{"compound": "gaseous AlH3(py)", "system": "name: trihydrido(pyridine)aluminium", "method": "ωB97M-V//ωB97X-D3(BJ)", "energy change of the cation on relaxation from the neutral geometry [eV]": -1.09, "anion energy change on optimisation from the neutral molecule's geometry [eV]": -0.30}
{"compound": "amorphous Ga2O3", "system": "O atom (bonded to 3 Ga; 3.92 Å from the defect) at an O vacancy holding one H (charge +1; as H on metal; the missing O was bonded to 3 Ga; nearest metals Ga at 1.7 Å, Ga at 2.0 Å, Ga at 2.0 Å, Ga at 2.9 Å and Ga at 3.1 Å)", "method": "LAK on r²SCAN geometries", "remark": "such values missed their lab check; a learned potential made the glass", "C_Q(¹⁷O) [MHz]": 5.77}
{"compound": "In in place of one Rh atom 5.2 Å below the Rh(110) surface", "method": "r²SCAN+rVV10 on rescaled rev-vdW-DF2 geometries", "remark": "the same calculation in rev-vdW-DF2 missed its lab check on pure metals", "substitution energy of In for Rh (In referenced to gas-phase InH₃ minus 3/2 H₂, Rh to solid Rh) [eV]": -2.45}
{"compound": "gas-phase reaction Si(NHEt)(NMe2)3 → Si(NH2)(NMe2)3 + C2H4", "method": "PBE0-D3(BJ)", "magnitude of the imaginary vibrational frequency at the first-order saddle point [cm^-1]": 877, "RTS(C-H) for bond breaking [angstrom]": 1.762, "RTS(N-C) for bond breaking [angstrom]": 1.563, "N-H distance of the forming bond at the TS [angstrom]": 1.128}
{"compound": "clean AlN(101̄0) surface", "system": "C atom (in C3H7O; bonded to 3 H and C; C-C 1.52 Å) of reacted iPrOH (split into C3H7O (on Al) and H (on N)), surface coverage 1.08 nm⁻²", "method": "PBEsol ΔSCF on r²SCAN+rVV10 geometries", "remark": "its lab check passed, but had no case like this; other products may be lower", "C 1s BE (vs. E_vac of the adsorbate-free surface, one-point calibration to experiment) [eV]": 289.52}
{"compound": "an isolated pair of neutral Ne and Au atoms", "system": "lowest electronic state found, head-on collision, by centre-of-mass energy", "method": "scalar-relativistic LDA", "remark": "not checked against measurements", "turning-point distance for a collision energy of 1 eV [angstrom]": 1.980, "turning-point distance for a collision energy of 3 eV [angstrom]": 1.735, "turning-point distance for a collision energy of 10 eV [angstrom]": 1.473, "turning-point distance for a collision energy of 30 eV [angstrom]": 1.239, "turning-point distance for a collision energy of 100 eV [angstrom]": 0.979, "turning-point distance for a collision energy of 300 eV [angstrom]": 0.748}
{"compound": "the Σ43 (335)[1-10] symmetric tilt grain boundary in fcc Au", "method": "RPBE", "remark": "not checked against measurements; a lower structure may exist; the work of separation may be too high; may not be converged", "work of separation [J/m²]": 0.92}
{"compound": "amorphous gallium zinc oxide with an atomic Ga:Zn ratio of 1:2", "system": "O atom (neighbours Ga at 1.82 Å (which has 4 O), Ga at 1.89 Å (4 O), Zn at 1.93 Å (4 O); 3.48 Å from the defect) at interstitial H (charge -1; as H on metal; nearest metals Zn at 1.7 Å, Zn at 1.7 Å, Zn at 2.8 Å, Ga at 2.8 Å and Zn at 3.1 Å)", "method": "r²SCAN ΔSCF", "remark": "not checked against measurements; a learned potential made the glass; usually not the lowest form at this charge; without the cell's charged background, about 0.2 eV higher per unit of positive charge", "ΔBE(O 1s) relative to the O mean in the defect-free film [eV]": 0.04}
{"compound": "CaPtGe₂", "space_group": "Immm, No. 71", "system": "crystal structure from r²SCAN, cell edges a, b, c in order of increasing length", "method": "r²SCAN", "ballistic conductance per unit area across the (001) plane [×10¹⁵ S/m²]": 0.284, "ballistic conductance per unit area across the (100) plane [×10¹⁵ S/m²]": 0.436, "ballistic conductance per unit area across the (010) plane [×10¹⁵ S/m²]": 0.229, "ballistic conductance per unit area across the (110) plane [×10¹⁵ S/m²]": 0.398, "ballistic conductance per unit area across the (101) plane [×10¹⁵ S/m²]": 0.430, "ballistic conductance per unit area across the (011) plane [×10¹⁵ S/m²]": 0.250}
{"compound": "monoclinic HfO2(010) between TiN(001) electrodes with 7.5 more O per nm²", "system": "O atom (bonded to 1 Si at 1.73 Å and 3 Hf at 2.26 to 2.27 Å; bonded to the added Si; 4.4 Å into the monoclinic HfO2(010) from the electrode's outer plane) at Si on Hf's site (3.4 Å into the monoclinic HfO2(010) from the electrode's outer plane) in a stack", "method": "r²SCAN ΔSCF", "remark": "atoms' shifts narrowly missed their lab check; one small model of the interface", "O 1s BE shift vs. the same atom without the defect [eV]": 1.23}
{"compound": "Ag + I system (two neutral atoms in free space)", "system": "lowest electronic state found, unrestricted calculation", "method": "scalar-relativistic r²SCAN", "remark": "spin-contaminated, so the true ground state's may differ", "net number of unpaired electrons at 0.7 Å": 0.00, "net number of unpaired electrons at 0.9 Å": 0.00}
{"compound": "Rh₂Si", "space_group": "Pnma, No. 62", "system": "monocrystalline with (011) top facet, current flow along [100], zero surface specularity", "method": "r²SCAN + a Boltzmann size-effect model", "remark": "not checked against measurements; its bulk resistivity comes from a calculation that missed its lab check", "thin-film resistivity at 295 K and 5 nm thickness [μΩ·cm]": 77.1, "thin-film resistivity at 295 K and 10 nm thickness [μΩ·cm]": 68.4, "thin-film resistivity at 295 K and 20 nm thickness [μΩ·cm]": 64.1}
{"compound": "Pd16S7", "space_group": "I-43m", "system": "r2SCAN structure", "method": "LAK", "average carrier speed at the Fermi level [×10⁵ m/s]": 1.86}
{"compound": "rutile-phase TiO₂ with 1 substitutional Zr on the Ti sublattice per 8-formula-unit supercell", "system": "(110) film coherently strained to RuO₂, space group P1, ideal rutile axes with a ≤ b", "method": "r²SCAN+rVV10", "remark": "not checked against measurements; functionals give different space groups; for one orientation of the dopants; undoped rutile TiO2 comes out much too soft; includes local shifts around the defects", "average polar displacement of Ti along a [angstrom]": 0.016, "average polar displacement of Ti along b [angstrom]": 0.009, "site-averaged Ti polar displacement δc [angstrom]": 0.018}
{"compound": "proton sitting on O at the 180° domain wall parallel to (010) in the polar orthorhombic Pca2₁ phase of HfO₂", "system": "DW type: locally Pbca with tetragonal pattern inverted and no polar-layer offset, charge: +1, defect position in nonpolar parent cell: (0.25, 0.25, 0.25), site: 4-fold O, DW area per defect: 53 Å², DW motion: O through the cation plane", "method": "HSE06 on r²SCAN+rVV10 geometries", "remark": "not checked against measurements", "activation energy for motion of an equal area of pristine domain wall [eV]": 0.930}
{"compound": "the gas-phase dissociative electron attachment e⁻ + ZrCl2(NMe2)2 → ZrCl2(NMe2)⁻ + NMe2", "method": "PBE0-D3(BJ)//ωB97X-D3(BJ)", "remark": "not checked against measurements", "reaction threshold energy from thermochemistry at 0 K [eV]": 3.02}
{"compound": "HfF4 adsorbed on amorphous Si2N2O with 1.7 NH2, 3.4 OH and 3.4 NH per nm²", "system": "coverage 0.85 per nm², intact", "method": "r²SCAN+rVV10", "remark": "one small patch, and a learned potential made the glass; the surface is metastable, as it has a lower form", "adsorbate charge state from Bader charge analysis (net charge, electron gain negative) [e]": -0.16, "vacuum level shift upon adsorption [eV]": 1.29}
{"compound": "gas-phase dissociation RhCp(SMe2) → Rh(SMe2) + Cp", "method": "B2GP-PLYP-D3(BJ)//ωB97X-D3(BJ)", "remark": "not checked against measurements; a ground state's spin is unsure", "BDE at 0 K [eV]": 3.22}
{"compound": "alpha-Si₃N₄", "system": "barium-on-silicon substitution (BaSi), 6c site, 4-fold coordinated by nitrogen, average site–N distance 1.74 Å", "method": "r²SCAN with HSE06 band edges + a polaron self-interaction correction", "remark": "a charge may not be stable", "E_ZPL (electron capture, initial charge -1) [eV]": 2.95, "lattice relaxation energy for electron capture by the -1 charge state [eV]": 0.86, "mean phonon energy ħω for electron capture at q = -1 [meV]": 89, "lower-bound Huang-Rhys factor for capture of an electron by the defect with charge -1": 9.7, "classical barrier for nonradiative electron capture in the -1 charge state [eV]": 1.26, "spectral width of the emission at T = 300 K (e⁻ capture, initial q = -1) [eV]": 0.67}
{"compound": "V_O near the Si₄O₅N₂/Si(001) interface", "system": "1.9 Å into the amorphous Si4O5N2 from interface 1, total charge +1, reaction: Si-H-Si → Si-Si + H on a nearby anion", "method": "HISS", "remark": "one path at one site in one model; not checked against measurements", "barrier for the forward reaction [eV]": 2.10, "Ea,rev [eV]": 2.62, "ΔE = E_final − E_initial [eV]": -0.52}
{"compound": "α-Al₂O₃", "system": "interstitial copper atom (Cuᵢ), charge +2, spin 1/2, about Ci symmetry, nucleus: Al with 6 O at 1.81 to 2.07 Å, 2.83 Å from the atom with the most spin, mean of 2 alike", "method": "r²SCAN on HSE06 geometries", "remark": "the isotropic part lacks core polarization", "²⁷Al isotropic hyperfine coupling constant [MHz]": -2.62, "²⁷Al dipolar hyperfine coupling b (A∥ = a_iso + 2b) [MHz]": 0.64}
{"compound": "amorphous InGaZnO_x (In/Ga/Zn molar ratio 4/1/1)", "system": "O atom (bonded to 2 In, 1 Ga and 1 Zn; 3.87 Å from the defect) at interstitial H (charge -1; as H on metal; nearest metals In at 1.7 Å, In at 2.1 Å, In at 3.1 Å, Ga at 3.2 Å and Ga at 3.4 Å)", "method": "r²SCAN", "remark": "such values missed their lab check; a learned potential made the glass; usually not the lowest form at this charge", "C_Q(¹⁷O) [MHz]": 2.28, "EFG asymmetry parameter η": 0.67}
{"compound": "amorphous TiO₂ film surface with an areal OH density of 4.1/nm²", "system": "reaction O-[C4H12NSi]* + Ti(NMe2)4 → O-Ti(NMe2)3* + [C4H12NSi]NMe2* (Ti(NMe2)4 = tetrakis(dimethylamido)titanium) at a full inhibitor layer of bis(dimethylamino)dimethylsilane (bound by SiMe2(NMe2)2 + H* → SiC4H12N* + C2H7N; 2.0 per nm²), surface cell area 1.46 nm², p = 10 Pa", "method": "transition-state theory on rev-vdW-DF2//r²SCAN+rVV10", "remark": "not checked against measurements; from a constrained structure, not a true saddle; one patch of a glass that a learned potential made; the product can fall back, so it assumes a further step that takes 1 s; the true top may be higher; with estimated vibrations", "log10 of the net turnover frequency in s⁻¹ at 150 °C, neglecting competing reactions": -19.6, "log10 of the net turnover frequency in s⁻¹ at 250 °C, neglecting competing reactions": -19.5, "log10 of the net turnover frequency in s⁻¹ at 350 °C, neglecting competing reactions": -19.4}
{"compound": "initially bare a-InGaZnO₄ with 0.9 HF adsorbed per nm²", "system": "reaction HF(g) → HF(surface, split or whole), 1.16 nm² slab cell", "method": "HSE06//r²SCAN+rVV10", "remark": "not checked against measurements; one patch of a glass that a learned potential made", "integral reaction energy at this coverage, averaged from zero coverage [eV]": -1.51}